Crystal	Space group	Case	Functional	Direction-averaged lattice thermal conductivity κ_lat at 300 K from the HSE06 phonon BTE with one element's atomic mass altered [W/(m K)]	κ_L along the highest-κ_L direction with one element's mass modified (BTE, HSE06, 300 K) [W/(m K)]	Smallest principal value of the HSE06 BTE lattice thermal conductivity tensor at 300 K with the mass of one element artificially altered [W/(m K)]	HSE06 BTE anisotropy factor of κ_lat (max/min over directions) at T = 300 K with the mass of one atomic species changed	Average isotopically pure lattice thermal conductivity at 300 K (BTE, HSE06, atomic mass of one element changed) [W/(m K)]	Average fractional linewidth Γ/ω at T = 300 K from the HSE06 phonon BTE with a fictitious mass for one atomic species [%]
AgInSeS	I212121	temperature: 300, mass of: S, mass: 79.0	Boltzmann equation in the hybrid HSE06, with S's mass set to 79	1.28	1.42	1.05	1.36	1.29	5.56
Ag2In2TeS3	C2	temperature: 300, mass of: Ag, mass: 300.0	Boltzmann equation in the hybrid HSE06, with Ag's mass set to 300	0.70	0.81	0.63	1.30	0.71	3.32
ordered Mg0.8Hg0.2S	R3m	temperature: 300, mass of: Hg, mass: 112.4	Boltzmann equation in the hybrid HSE06, with Hg's mass set to 112.4	8.47	11.44	2.52	4.54	8.77	1.75
MgCd2ZnTe4	I-4	temperature: 300, mass of: Mg, mass: 112.4	Boltzmann equation in the hybrid HSE06, with Mg's mass set to 112.4	5.48	5.61	5.21	1.08	5.57	1.39